Co4Ga3Ge (No. 146) by r2SCAN -> density of electronic states at εF 0.77 per eV per atom
ZrNb4Mo (No. 12) by r2SCAN -> intraband plasma frequency 4.92 eV, Fermi-surface rms average of vF 3.76 ×10⁵ m/s, figure of merit ρ0λ 8.54 ×10⁻¹⁶ Ω m², ωp,min 4.69 eV, ωp,max 5.31 eV, ρλ along the most favorable axis 7.42 ×10⁻¹⁶ Ω m²
beta-SnS (Cmcm) by r2SCAN+rVV10 -> D_calc 5.25 g/cm³; vs expt.: SnS (orthorhombic, Pnma): density 5.22 g/cm³ (298 K)
CaAc4S7 (No. 8) by r2SCAN+rVV10 -> average Bader charge of Ca 1.53 e, average Bader charge of Ac 2.07 e, average Bader charge of S -1.40 e
Mg5Pd6Zn (Immm) by r2SCAN -> volume 15.3 A^3/atom
C12H20N2O5 (No. 2) by r2SCAN+rVV10 -> volume 7.8 A^3/atom
Ti2Cu3 (No. 129) by r2SCAN -> Im ε_inter at ħω = 0.5 eV 30, Im ε_inter at ħω = 0.75 eV 25, Im ε_inter at ħω = 1 eV 31, Im ε_inter at ħω = 1.25 eV 28, Im ε_inter at ħω = 1.5 eV 33, Im ε_inter at ħω = 2 eV 24
Yb2CuOsO6 (No. 12) by r2SCAN -> magnitude of the spin contribution to the ytterbium magnetic moment in the presence of SOC 0.49 μ_B, magnitude of the spin contribution to the copper magnetic moment in the presence of SOC 0.48 μ_B, magnitude of the spin contribution to the osmium magnetic moment in the presence of SOC 1.17 μ_B